Calculated properties

BaOsGeO6 in P-31c was studied in DFT (r2SCAN), where its calculated density equals 6.323 g cm⁻³, its average nearest-neighbor distance equals 1.998 angstrom, its a equals 5.177 angstrom and its length of lattice vector c equals 11.23 angstrom.
Within GFN1-xTB (tight binding), HfGeSi4N8 in Pm (remark: without LO-TO splitting) is found to have a top zone-centre optical mode of 992 cm-1.
Ti5S4Se6 in Cm (Cm order with 50% unlike pairs) was studied in vdW-DF-C09 (remark: doubtful: it includes the strain energy of another functional's geometry), where its heat of formation equals -1.41 eV atom⁻¹.
AuPdNiGa in Pmmm was studied in DFT (r2SCAN), where its calculated E_gap equals 0.00 eV.
Within HISS, V6MnCo in Cmmm (P = 5 GPa) is found to have an electronic density of states near the Fermi level (within about 0.4 eV) of 0.632 states/eV per atom.
SnSiO3 in R3m was studied in r2SCAN+SOC, where its me* equals 0.33 mₑ.
C6H12AgN2O8 in P-1 was studied in EV93, where its calculated E_gap equals 0.00 eV.
ordered Mg0.5Cd0.5Se in Amm2 (using the MgCdTe2 cell parameters) was studied in hybrid DFT (HSE06), where its bulk modulus B0 equals 12 GPa.